At the TASK level, interstitial indium near the interface between amorphous Al2O3 and the underlying amorphous InGa3Zn2O8 (5.7 Å into the amorphous InGa3Zn2O8 from interface 2, bonded to 6 O at charge +3, bonded to 1 In + 3 O at charge +1) (remark: one site in one model; shallow levels aren't counted) shows a preferred charge state for a Fermi level at the valence band top of amorphous InGa3Zn2O8 of 3 e and a stable charge q with the Fermi energy at the amorphous InGa3Zn2O8 conduction-band edge of 1 e.
According to DD-RSH-CAM, the point defect Ir_Ti in cubic SrTiO3 (remark: not converged with the cell's size; spin-orbit coupling matters here, and is left out; less sure for a partly filled d or f shell) has a triple donor level (2+/3+) above Ev of 0.79 eV and a triple donor level (2+/3+) below Ec of 3.48 eV.
According to HSE06, vanadium on Mo's site in free-standing monolayer MoSi2N4 (remark: such sites, shapes and spins missed their lab check) has a spin magnetic moment per supercell, charge state +1 of 0.0 μ_B, a nearest-neighbour V–N distance in charge state +1 of 2.02 Å, a spin magnetic moment per supercell, charge state 0 of 1 μ_B, a nearest-neighbour V–N distance in charge state 0 of 2.04 Å, an atomic charge of V by Bader partitioning, total charge 0 of 1.76 e and a spin magnetic moment per supercell, charge state -1 of 0.0 μ_B.
At the r²SCAN on r²SCAN+rVV10 geometries level, a C atom (in a molecule with no bond to the surface; bonded to 3 C) of intact adsorbed benzaldehyde on Si(100)-(2×1):H,OH with one of each on every dimer and all OH along the same edge of the row (0.85 nm⁻² coverage) (remark: the surface is metastable, as it has a lower form; at best metastable, as a reacted form is lower; less sure, as electrons probably drifted into a level that the hole pulls down) shows a Bader charge of C with the core hole (hole charge included) of -1.25 e and a Bader electrons gained by the adsorbate upon core-hole creation (overestimates the charge transfer) of 0.08.
According to LAK ΔSCF on r²SCAN geometries, a Zn atom (neighbours O at 1.90, 1.96, 1.98 and 1.98 Å; nearest metal In at 3.06 Å; 2.43 Å from the defect) at interstitial H (charge +1; as a hydroxyl; nearest metals Zn at 2.4 Å, Zn at 2.4 Å, In at 2.6 Å, Ga at 2.7 Å and In at 2.9 Å) in amorphous In-Ga-Zn oxide (In:Ga:Zn = 5:1:6) (remark: not checked against measurements; a learned potential made the glass; without the cell's charged background, about 0.2 eV higher per unit of positive charge) has a Zn 2p BE shift vs. mean Zn BE of the defect-free film of 0.29 eV.
At the harmonic transition-state theory on r²SCAN+rVV10//rev-vdW-DF2 level, H2(ads) → 2 H(ads) on Mo(321) with 10.8 preadsorbed O atoms per nm² (1.11 nm² surface supercell) (remark: the same calculation in rev-vdW-DF2 missed its lab check on clean surfaces' barriers) shows a log10 k_fwd (s⁻¹) at 200 °C of 11.7, a log10 k_fwd (s⁻¹) at 300 °C of 11.9, a log10 k_fwd (s⁻¹) at 400 °C of 12.1 and a log10(reaction probability per collision from the gas) at 300 °C, site blocking by the layer ignored of 0.0.
At the ωB97M-V//ωB97X-D3(BJ) level, the gas-phase dissociation AsMe2(NHtBu) → AsMe(NHtBu) + CH3 (remark: not checked against measurements) shows a bond dissociation energy at 0 K of 2.61 eV.
At the LDA level, Zn-doped polar orthorhombic Hf0.5Zr0.5O2 (Pca2₁) with Zn on 3.12% of cation sites and charge-compensating vacancies on 1.56% of O sites (in-plane lattice fixed to the polar phase's (001) plane at +2% biaxial strain, most stable orientation of this phase, one Zr16Hf15ZnO63 special quasirandom structure) (remark: not checked against measurements) shows a relative energy with respect to the ferroelectric Pca2_1 film of -13.5 meV per formula unit.